Calculated properties

At the DFT (r2SCAN) level, an additional tungsten atom in the amorphous Si3N4 matrix (defect charge 0, ensemble average over cells) (remark: a learned potential made the glass; the guest binds to a flaw of the glass in some cells) shows a Bader charge of W (at the start of migration) of 1.09 e, a net spin moment (at the start of migration) of 1 μB, a distance from W to its nearest atom (at the start of migration) of 2.00 Å and a strain energy of the glass (at the start of migration) of 6.59 eV. At the LC-ωPBE-D3(BJ)/SMD//B3LYP-D4 with no outer waters level, the aqueous conversion of [Fe(C2H3O2)(OH)(H2O)4] (octahedral, quintet, ligand bound by 1 carboxyl O) to [Fe(C2H3O2)(OH)(H2O)3] (trigonal bipyramidal, quintet, ligand bound by 1 carboxyl O) (balanced by liquid water; ligand, in any protonation state: acetate) (remark: not checked against measurements) shows a standard Gibbs energy change at 25 °C of -9.1 kJ/mol. According to DD-RSH-CAM, Cu on Zn's site in MgZnO2 (Pmc21) (an ordered alloy) (remark: this charge state isn't settled) has a distance from the Cu atom to its nearest neighbour, O (charge +3) of 1.81 Å, a displacement of the Cu atom from the lattice site (charge +3) of 0.86 Å, a distance from the Cu atom to its nearest neighbour, O (charge +1) of 1.85 Å, a displacement of the Cu atom from the lattice site (charge +1) of 0.05 Å, a distance from the Cu atom to its nearest neighbour, O (charge 0) of 1.93 Å and a displacement of the Cu atom from the lattice site (charge 0) of 0.04 Å. According to harmonic transition-state theory on RPBE//rev-vdW-DF2, the reaction cyclo[C(CH3)(Si)CHCHCHCH]* → (MeCp)* + Si* on Si-terminated ZrSi2(021) (axes c < a < b) has a log10 of the forward rate constant in s⁻¹ (200 °C) of 7.8, a log10 of the forward rate constant in s⁻¹ (300 °C) of 8.6, a log10 of the forward rate constant in s⁻¹ (400 °C) of 9.1 and a log10 of the backward rate constant in s⁻¹ (300 °C, per site at unit coverages) of 8.7. According to PBEsol (partly with r2SCAN force constants) + T-matrix and Boltzmann transport, H on As's site in zinc-blende InAs (F-43m) (neutral, H relaxed off the site, like an interstitial beside a vacancy, 1e20 defects/cm³) (remark: the same calculation in r2SCAN missed its lab check; from a small supercell, whose images affect the defect strongly; the host's gap nearly or wholly closes in this functional; rough, as a distortion around the defect is nearly unstable) has a mean phonon-defect scattering rate from the force-constant change alone (0.5 THz) of 0.58 ns⁻¹, a mean phonon-defect scattering rate from the force-constant change alone (1 THz) of 78 ns⁻¹, a mean phonon-defect scattering rate from the force-constant change alone (1.5 THz) of 73 ns⁻¹ and a mean phonon-defect scattering rate from the force-constant change alone (2 THz) of 73 ns⁻¹. According to rev-vdW-DF2, SiBr2CH3 adsorbed on Mo/Si-terminated tetragonal MoSi2(110) (remark: this method missed its lab check) has a formation energy (against CH4(g), SiH4(g), HBr(g) and H2(g)) of -3.39 eV. According to DFT (r2SCAN), an O atom (neighbours Zn at 1.96 Å (which has 4 O), Zn at 1.99 Å (3 O), In at 2.11 Å (5 O), In at 2.46 Å (6 O); 3.05 Å from the defect) at interstitial H (charge -1; as H on metal; nearest metals Zn at 1.6 Å, Zn at 1.7 Å, Ga at 3.0 Å, Ga at 3.1 Å and Zn at 3.6 Å) in amorphous multicomponent oxide with In, Ga and Zn cations in a mole ratio of 1:1:4 (remark: not checked against measurements; a learned potential made the glass; usually not the lowest form at this charge; without the cell's charged background, about 0.2 eV higher per unit of positive charge; with the core hole its sign may differ) has an initial-state O 1s binding-energy shift (relative to its element's mean in the defect-free film) of -0.07 eV and an initial-state O 1s binding-energy shift (relative to the same atom without the defect) of 0.27 eV. According to PBEsol on rescaled r2SCAN geometries, F trapped at a vacancy of N in Ta5N6 (P63/mcm) (F next to 4 Ta and 4 N, including the vacancy's formation, F taken from F2 gas, removed N referred to the pure element) (remark: not checked against measurements; the real crystal is probably full of vacancies, unlike this ideal one) has a solution energy (without zero-point energy) of 0.00 eV and a solution energy (with zero-point energy from r2SCAN) of 0.02 eV. According to DFT (r2SCAN), the fluorine-on-oxygen substitutional defect in InGaZnO4 (amorphous, low density, 4.75 g/cm³) (O site originally coordinated by three Zn at 1.95, 2.00 and 2.05 Å and one In at 2.06 Å) (remark: a learned potential made the glass; not checked against measurements; one site in one model) has a Fermi level, counted upwards from the conduction band minimum, at which the ion takes two electrons and parts into a neutral O vacancy and a distant ion (charge +1) of 0.67 eV. At the r2SCAN-D4//ωB97X-D3(BJ) level, the reaction of MoOCl2F2 with HF to form MoOClF3 and HCl in the gas phase (remark: the same calculation in ωB97M-V missed its lab check on activation energies) shows an activation enthalpy at 298 K (from separated reactants, singlet path) of 8.6 kJ/mol. According to RPBE, a single Cr adatom on the Ti(0001) surface (remark: the same calculation in r2SCAN+rVV10 missed its lab check on barriers; the search for paths was incomplete) has a hopping diffusion barrier in the easiest direction of 0.010 eV. According to r2SCAN ΔSCF on r2SCAN+rVV10 geometries, a C atom (bonded to 3 H and C; one of 4 alike) of intact adsorbed Hf(NEtMe)4 on bare Si(100), with buckled dimers (p(2×2)) (coverage 0.42 per nm²) (remark: its lab check passed, but had no case like this) has a core-level C 1s binding energy (from the vacuum level of the adsorbate-free surface, calibrated to one measured line) of 290.30 eV.